Calculations on the W/o-HfO2/W stack in short circuit ((001)-oriented Pca2_1 film, (110)-oriented metal) (film thickness 10 cation planes, BCC W electrodes strained to the film, sharp interfaces, single domain, cubic fluorite reference for P) with LDA on r2SCAN+rVV10 geometries (remark: not checked against measurements) yield an out-of-plane electric field in the film (negative when opposite to the polarization) of 1.9 MV/cm.
Calculations on a shorted capacitor of polar (Pca21) ZrO2 (001) between W(110) electrodes (8 cation planes thick, bcc W strained to fit the film, abrupt single-domain model, polarization counted from cubic fluorite) with PBEsol on r2SCAN+rVV10 geometries (remark: not checked against measurements) yield an out-of-plane electric field in the film (negative when opposite to the polarization) of 1.8 MV/cm.
Calculations on the Ru/o-ZrO2/Ru stack in short circuit ((111)-oriented Pca2_1 film, (0001)-oriented metal) (6 cation planes thick, hcp Ru strained to fit the film, abrupt single-domain model, polarization counted from cubic fluorite, with 1/2 F added for each outermost cation at its top interface, polarized toward the top interface) with TASK on r2SCAN+rVV10 geometries (remark: not checked against measurements; rough, as the potential in the film isn't linear; the film became distorted at an interface) yield an out-of-plane electric field in the film (negative when opposite to the polarization) of 1.6 MV/cm.
With r2SCAN+rVV10, we obtain for tetragonal (P4mm) PbTiO3(001) sandwiched between short-circuited Pt(001) electrodes (17-cation-plane film, PbO-ended, fcc Pt epitaxially strained to the film, abrupt interfaces, one polar domain, outermost cation layer at the top interface 100 % Ba, positive bound charge at the top interface) (remark: not checked against measurements; carriers spilled into the film in r2SCAN+rVV10, so barriers and fields reflect a pinned band edge, not the interface) an out-of-plane electric field in the film (negative when opposite to the polarization) of -3.8 MV/cm.
Calculations on the W/o-Hf0.5Zr0.5O2/W stack in short circuit ((001)-oriented Pca2_1 film, (110)-oriented metal) (8 cation planes thick, ordered alloy, bcc W strained to fit the film, abrupt single-domain model, polarization counted from cubic fluorite, with Sr in place of all the outermost cations and 1 O removed for each outermost cation at its top interface, polarized toward the top interface) with r2SCAN+rVV10 (remark: not checked against measurements; the film became distorted at an interface) yield an out-of-plane electric field in the film (negative when opposite to the polarization) of 3.7 MV/cm.
With RPBE on r2SCAN+rVV10 geometries, we obtain for a short-circuited capacitor of tetragonal P4mm PbZr0.5Ti0.5O3(001) with Co-terminated CoAl(001) electrodes (16 cation planes thick, ending in (Zr,Ti)O2 below and PbO above, ordered alloy, CsCl-type CoAl strained to fit the film, abrupt single-domain model, polarized away from the top interface) (remark: not checked against measurements; sensitive to spin; a band edge is near the Fermi level in r2SCAN+rVV10, so carriers may spill into the film) an out-of-plane electric field in the film (negative when opposite to the polarization) of -4.1 MV/cm.
Calculations on an orthorhombic (Pca2_1) Hf0.5Zr0.5O2(001) ferroelectric capacitor with Ti-terminated TiN(111) electrodes at zero bias (8 cation planes thick, ordered alloy, rock-salt TiN strained to fit the film, abrupt single-domain model, polarization counted from cubic fluorite, with La in place of all the outermost cations and 1/2 O removed for each outermost cation at its top interface, polarized toward the top interface) with RPBE on r2SCAN+rVV10 geometries (remark: not checked against measurements; sensitive to spin) yield an out-of-plane electric field in the film (negative when opposite to the polarization) of 0.5 MV/cm.
With TASK on r2SCAN+rVV10 geometries, we obtain for a shorted capacitor of polar (Pca21) Hf0.5Zr0.5O2 (001) on Ti-ended TiN(111) and under Ta(110) (8 cation planes thick, ordered alloy, rock-salt TiN and bcc Ta strained to fit the film, abrupt single-domain model, polarization counted from cubic fluorite, polarized away from the top interface) (remark: not checked against measurements; the film became distorted at an interface) an out-of-plane electric field in the film (negative when opposite to the polarization) of -4.2 MV/cm.
Calculations on an orthorhombic (Pca2_1) Hf0.5Zr0.5O2(001) ferroelectric capacitor with O-terminated RuO2(100) electrodes at zero bias (8 cation planes thick, ordered alloy, rutile RuO2 strained to fit the film, abrupt single-domain model, polarization counted from cubic fluorite, with 1/2 O added for each outermost cation at its top interface, polarized away from the top interface) with TASK on r2SCAN+rVV10 geometries (remark: not checked against measurements; sensitive to spin; the film became distorted at an interface) yield an out-of-plane electric field in the film (negative when opposite to the polarization) of -11.6 MV/cm.
Calculations on a shorted capacitor of polar (Pca21) ZrO2 (001) between Mo(110) electrodes (8 cation planes thick, bcc Mo strained to fit the film, abrupt single-domain model, polarization counted from cubic fluorite, with 1/2 O added and 1/2 H added for each outermost cation at its top interface, polarized toward the top interface) with PBEsol on r2SCAN+rVV10 geometries (remark: not checked against measurements) yield an out-of-plane electric field in the film (negative when opposite to the polarization) of -0.3 MV/cm.
Calculations on a shorted MIM capacitor with a wurtzite ZnO(0001) dielectric and W(110) electrodes (single domain, 8 cation planes thick, bcc W strained to the film's lattice) with r2SCAN+rVV10 (remark: not checked against measurements; an interface reacted; sensitive to the k-mesh; a band edge is near the Fermi level in r2SCAN+rVV10, so carriers may spill into the film) yield an out-of-plane electric field in the film (negative when opposite to the polarization) of 1.0 MV/cm.
With LDA on r2SCAN+rVV10 geometries, we obtain for wurtzite AlN(0001) sandwiched between short-circuited Ru(0001) electrodes (8 cation planes thick, hcp Ru strained to fit the film, abrupt single-domain model, with 2/3 N added for each outermost cation at its top interface, polarized toward the top interface) (remark: not checked against measurements) an out-of-plane electric field in the film (negative when opposite to the polarization) of -0.3 MV/cm.
Calculations on an orthorhombic (Pca2_1) Hf0.5Zr0.5O2(001) ferroelectric capacitor with Ta-terminated TaC(111) electrodes at zero bias (8-cation-layer ordered-alloy film, NaCl-type TaC coherently strained to it, single domain, atomically abrupt interfaces, cubic fluorite as the polarization reference) with PBEsol on r2SCAN+rVV10 geometries (remark: not checked against measurements) yield an out-of-plane electric field in the film (negative when opposite to the polarization) of 4.0 MV/cm.
With r2SCAN+rVV10, we obtain for a shorted capacitor of polar (Pca21) Hf0.5Zr0.5O2 (001) on Ti-ended TiN(111) and under Nb-ended NbN(111) (8 cation planes thick, ordered alloy, rock-salt TiN and rock-salt NbN strained to fit the film, abrupt single-domain model, polarization counted from cubic fluorite, polarized away from the top interface) (remark: not checked against measurements; an electrode reconstructed; the film became distorted at an interface) an out-of-plane electric field in the film (negative when opposite to the polarization) of -3.5 MV/cm.
With r2SCAN+rVV10, we obtain for a short-circuited VN(001)/PbZr0.5Ti0.5O3(001)/VN(001) heterostructure with PbZr0.5Ti0.5O3 in the tetragonal P4mm phase (17 cation planes thick, ending in (Zr,Ti)O2, ordered alloy, rock-salt VN strained to fit the film, abrupt single-domain model) (remark: not checked against measurements; sensitive to spin; carriers spilled into the film in r2SCAN+rVV10, so barriers and fields reflect a pinned band edge, not the interface) an out-of-plane electric field in the film (negative when opposite to the polarization) of -2.5 MV/cm.
With RPBE on r2SCAN+rVV10 geometries, we obtain for a shorted capacitor of polar (Pca21) Hf0.5Zr0.5O2 (001) between Ta(110) electrodes (8 cation planes thick, ordered alloy, bcc Ta strained to fit the film, abrupt single-domain model, polarization counted from cubic fluorite) (remark: not checked against measurements) an out-of-plane electric field in the film (negative when opposite to the polarization) of 3.2 MV/cm.